| Crystal | Space group | Case | Theory | net spin moment [μ_B/atom] |
|---|---|---|---|---|
| NdSF | P4/nmm | (001) surface, 6.8 Å film | GGA-PBEsol | 1.00 |